Simulation summary

According to r2SCAN, BiCu4SrP2 (P4/mmm) has a closest Cu–P contact distance of 2.27 Å, a closest Cu–Bi contact distance of 2.81 Å and a closest Sr–P contact distance of 3.23 Å.
According to r2SCAN, Zr3SbN (Cmcm) has an atomic volume of 18 Å³/atom.
According to r²SCAN+rVV10, CsYSe2 (P63/mmc) has a hole effective mass m_h* in the (001) plane of 0.65 m₀ and a m_h* (∥ c) of 27 m₀.
At the r²SCAN+U+rVV10 level, Rb2TlCu2Cl6 (P-1) shows an avg. Bader vol. (Rb) of 29.0 Å^3, an avg. Bader vol. (Tl) of 25.5 Å^3, an avg. Bader vol. (Cu) of 14.4 Å^3 and an avg. Bader vol. (Cl) of 31.9 Å^3.
At the r2SCAN level, InPt9Sc2 (P4/mmm) shows an average Sc Bader charge of 1.72 e, an average Pt Bader charge of -0.51 e and an average In Bader charge of 1.12 e.
According to r²SCAN+rVV10, C8H9IO2 (Cmc2_1) has a number of 2p electrons per carbon atom in filled states of 2.7, a carbon 2p band centre (filled states only, valence band top at zero) of -5.11 eV, a number of 1s electrons per hydrogen atom in filled states of 0.6, a hydrogen 1s band centre (filled states only, valence band top at zero) of -5.40 eV, a number of 2p electrons per oxygen atom in filled states of 4.1 and an oxygen 2p band centre (filled states only, valence band top at zero) of -4.73 eV.
At the r2SCAN level, Ir2Y7Se2 (Imm2) shows a bulk modulus B of 72 GPa.
At the r2SCAN level, Pt2NiNb (Pmmn) shows a calculated band gap E_g of 0.0 eV.
At the r2SCAN level, Sn2Au2Ni (I4_1/amd) shows a wavelength at the reflectance minimum of 430 nm and a reflectivity at the dip of 54 %.
At the r2SCAN level, SnMgGe2O6 (C2/c) shows an atomic volume of 14 Å³/atom.
At the r2SCAN level, Pt3Ni2Y (P6/mmm) shows a volume-normalized absorption cross section of a small nanosphere in water (400–700 nm) of 15 μm²/μm³ and a volume-normalized absorption cross section of a small nanosphere in water (700–1350 nm) of 3.6 μm²/μm³.
According to r²SCAN shifted to the HSE06 gap, CuSbOSe (Aem2) has a zero-frequency electronic refractive index of 3.11, a high-frequency dielectric constant of 9.70, a n(589 nm) of 3.73, a long-wavelength refractive-index anisotropy of 0.187, a birefringence at 589 nm of 0.385 and a lowest photon energy with direct absorption coefficient α_dir ≥ 1 μm⁻¹ of 1.92 eV.